Computed values

Compound & Space group & Case & Method & Result \\
\hline
NaMn3O6 & Cmcm & element: Na & r²SCAN & mean binding energy of sodium in the compound 3.14 eV atom⁻¹; average potential vs. Na metal for complete Na removal 3.14 V; Na-induced volumetric strain with respect to the empty framework 11.1 %; ΔE vs. competing phases (all Na extracted) 79 meV per atom; voltage averaged over the extraction of all sodium 3.14 V \\
maricite NaNiPO4 & Pnma & element: Na & r²SCAN & mean binding energy of sodium in the compound 4.08 eV atom⁻¹; average potential vs. Na metal for complete Na removal 4.08 V; Na-induced volumetric strain with respect to the empty framework 21.4 %; ΔE vs. competing phases (all Na extracted) 54 meV per atom; energy per unit mass of cathode active material vs. Na 619 Wh/kg \\
Na5Mn24O48 & P4/m & element: Na & r²SCAN & mean binding energy of sodium in the compound 2.90 eV atom⁻¹; average potential vs. Na metal for complete Na removal 2.90 V; Na-induced volumetric strain with respect to the empty framework 1.1 %; ΔE vs. competing phases (all Na extracted) 15 meV per atom; largest linear strain after removal of all sodium 0.7 % \\
orthorhombic sodium manganese(III) oxide & - & element: Na & r2SCAN+U & mean binding energy of sodium in the compound 3.28 eV atom⁻¹; average potential vs. Na metal for complete Na removal 3.28 V; Na-induced volumetric strain with respect to the empty framework 35.7 %; ΔE vs. competing phases (all Na extracted) 193 meV per atom; voltage averaged over the extraction of all sodium 3.28 V \\
sodium cobalt diphosphate & P-1 & element: Na & r²SCAN & mean binding energy of sodium in the compound 3.99 eV atom⁻¹; average potential vs. Na metal for complete Na removal 3.99 V; Na-induced volumetric strain with respect to the empty framework 17.5 %; ΔE vs. competing phases (all Na extracted) 52 meV per atom; energy per unit mass of cathode active material vs. Na 767 Wh/kg \\
Na8Sr3MgNi4F24 & P1 & - & r²SCAN & mean binding energy of sodium in the compound 5.52 eV atom⁻¹; Na-induced volumetric strain with respect to the empty framework 15.7 %; average potential vs. Na metal for complete Na removal 5.52 V; ΔE vs. competing phases (all Na extracted) 194 meV per atom; energy above the convex hull with all sodium removed 194 meV per atom \\
Na2Mn2As2O7(AsO4) & C2 & element: Na & r2SCAN+U & mean binding energy of sodium in the compound 4.34 eV atom⁻¹; average potential vs. Na metal for complete Na removal 4.34 V; Na-induced volumetric strain with respect to the empty framework 9.3 %; ΔE vs. competing phases (all Na extracted) 155 meV per atom; voltage averaged over the extraction of all sodium 4.34 V \\
NaLaNiMoO6 & R3 & element: Na & r2SCAN+U & mean binding energy of sodium in the compound 4.53 eV atom⁻¹; average potential vs. Na metal for complete Na removal 4.53 V; Na-induced volumetric strain with respect to the empty framework -0.4 %; ΔE vs. competing phases (all Na extracted) 197 meV per atom; largest linear strain after removal of all sodium 3.3 % \\
NaMnGe2O6 & C2/c & element: Na & r2SCAN+U & mean binding energy of sodium in the compound 4.02 eV atom⁻¹; average potential vs. Na metal for complete Na removal 4.02 V; Na-induced volumetric strain with respect to the empty framework 8.1 %; ΔE vs. competing phases (all Na extracted) 122 meV per atom; voltage averaged over the extraction of all sodium 4.02 V \\
Na2Mn(SO4)F2 & C2/c & element: Na & r²SCAN & mean binding energy of sodium in the compound 4.26 eV atom⁻¹; average potential vs. Na metal for complete Na removal 4.26 V; Na-induced volumetric strain with respect to the empty framework 27.3 %; ΔE vs. competing phases (all Na extracted) 86 meV per atom; energy per unit mass of cathode active material vs. Na 971 Wh/kg \\